Crystal	Space group	Case	Method	Remark	Result
RuTiP	P-62m	cell and coordinates from the r²SCAN meta-GGA	LAK	-	product ρλ of resistivity and mean free path (constant mean free path, along a) 26.9 ×10⁻¹⁶ Ω m²; product ρλ of resistivity and mean free path (constant mean free path, along c) 8.27 ×10⁻¹⁶ Ω m²; product ρλ of resistivity and mean free path (constant mean free path, from the conductivity's mean over directions) 15.4 ×10⁻¹⁶ Ω m²
W	-	-	DFT (PBEsol)	not checked against measurements	ballistic conductance per area (across the (001) plane) 0.989 ×10¹⁵ S/m²; ballistic conductance per area (across the (110) plane) 0.910 ×10¹⁵ S/m²; ballistic conductance per area (across the (111) plane) 0.956 ×10¹⁵ S/m²; ballistic conductance per area (mean over all planes) 0.953 ×10¹⁵ S/m²
Si dangling bond (backed by two N and one O) with Sb in place of the Si near the interface of SiO2 on Si3N4	-	0.7 angstroms inside the Si3N4 (amorphous) from interface 2	hybrid DFT (HSE06)	one site in one model	net spin moment (charge state 0) 0.00 μB; length of the Sb atom's shortest bond, to O (charge state 0) 1.98 Å; intrinsic atomic orbital (IAO) charge of the Sb atom (charge state 0) 1.38 e
oxygen replacing one host atom in the outermost plane of the iridium (111) surface	-	O does not stay on-site when relaxed	BEEF-vdW on rescaled rev-vdW-DF2 geometries	the same calculation in rev-vdW-DF2 missed its lab check on pure metals	substitution energy (O taken from gaseous H2O minus H2, Ir returned to solid Ir) 1.88 eV; segregation energy (from the like site 4.4 Å deep, negative if this site is favored) -2.36 eV
V_O defect in the interface region of a-Al2O3 on a-In3GaZn2O8	-	6.8 Å deep in the a-In3GaZn2O8 layer measured from interface 1, bonded to 1 Ga, 1 In and 2 Zn	hybrid DFT (HSE06)	one site in one model; a metastable level; the glass itself may hold the carrier; includes a wider rearrangement of the stack; not converged with the cell's size; this method missed its lab check	transition level above valence band of amorphous In3GaZn2O8 (+1/0) 2.08 eV; transition level below conduction band of amorphous In3GaZn2O8 (+1/0) 0.18 eV; transition level above valence band of amorphous Al2O3 (+1/0) 1.96 eV; transition level below conduction band of amorphous Al2O3 (+1/0) 3.48 eV
amorphous InGaO_x (In/Ga = 3/1)	-	O atom (neighbours In at 2.10 Å (which has 5 O), In at 2.16 Å (5 O), In at 2.22 Å (6 O); 3.62 Å from the defect) at an O vacancy holding one H (charge -1; as H on metal; the missing O was bonded to 3 In and 1 Ga; nearest metals In at 2.0 Å, Ga at 2.1 Å, In at 2.5 Å, In at 3.3 Å and In at 3.6 Å)	LAK ΔSCF on r2SCAN geometries	not checked against measurements; a learned potential made the glass; it may ionize in a larger cell; metals trap two of the electrons, and in HSE06 such forms are almost never as stable as charge +1; includes a lasting rearrangement of the glass; without the cell's charged background, about 0.2 eV higher per unit of positive charge	core-level O 1s binding-energy shift (relative to its element's mean in the defect-free film) -0.37 eV
antipolar orthorhombic (Pbca) HfO2 co-doped with 6.25 cat.% La and 3.12 cat.% Mo	-	stress-free, Hf29La2MoO64 SQS supercell, one configuration	DFT (r2SCAN)	not checked against measurements	energy relative to the polar Pca21 phase -13.6 meV per formula unit
wurtzite GaN	P63mc	Sc on Ga's site next to a vacancy of Ga, net spin 2 μB at charge +1 and 3 μB at charge 0	DD-r2SCAN	may be a broken-symmetry spin state; the spin is unsure; the pair isn't bound at some charges; such values missed their lab check	relaxation energy (charge +1, from the geometry of charge 0) 0.54 eV; Huang Rhys factor (charge +1, from the geometry of charge 0) 13; effective phonon energy (charge +1, along the +1/0 configuration coordinate) 35 meV; relaxation energy (charge 0, from the geometry of charge +1) 0.46 eV; Huang Rhys factor (charge 0, from the geometry of charge +1) 11; effective phonon energy (charge 0, along the +1/0 configuration coordinate) 34 meV
gaseous RhOF	-	name: fluorooxorhodium	B2GP-PLYP-D3(BJ)//ωB97X-D3(BJ)	the singlet is spin-contaminated, so the true gap is probably about twice this	electronic energy of the singlet relative to the triplet 0.27 eV
amorphous In-Ga-Zn-O (In:Ga:Zn = 1:3:6)	-	Zn atom (bonded to 3 O; 3.81 Å from the defect) at an O vacancy (charge 0; the missing O was bonded to 2 Ga and 1 Zn; nearest metals Ga at 1.3 Å, Ga at 1.7 Å, Zn at 2.3 Å, Ga at 3.1 Å and Zn at 3.1 Å)	DFT (r2SCAN)	not checked against measurements; a learned potential made the glass; with the core hole its sign may differ	initial-state Zn 1s binding-energy shift (relative to its element's mean in the defect-free film) 0.78 eV; initial-state Zn 1s binding-energy shift (relative to the same atom without the defect) 0.06 eV
wurtzite AlN with Zr on 6.25% of the cation sites and compensating vacancies on 2.08% of the cation sites	-	stress-free, one quasi-random Al44Zr3N48 cell	r2SCAN+rVV10	-	volume per cation site 21.28 Å³; c/a ratio 1.574; mean internal parameter u 0.3876
gaseous SiH3(NC4H8)	-	name: (pyrrolidino)silane	ωB97X-D3(BJ)	-	Si-H distance (center to ligand) 1.496 Å; Si-N distance 1.713 Å; smallest H-Si-H angle 107 degrees; largest H-Si-H angle 111 degrees; smallest H-Si-N angle 108 degrees; largest H-Si-N angle 115 degrees